clean Rh(111), surface Rh atom (bonded to 2 H and 9 Rh; 0.1 Å above the adsorbate-free surface's top heavy atom) beside the adsorbed product of the step SiH3* → SiH2* + H* (earlier: SiH4 dissociates at its bond to H), coverage 1.01 × 10¹⁴ cm⁻²
functional: RPBE ΔSCF on r2SCAN+rVV10 geometries
remark: its lab check passed, but had no case like this; two H had left the Si atom beforehand, which the equation doesn't show; the product may have lower forms
Rh 3d5/2 core-electron binding energy (CEBE) from E$_F$ on a scale anchored to one measured line: 306.87 eV
ΔE$_B$(Rh 3d5/2) relative to the substrate line: -0.35 eV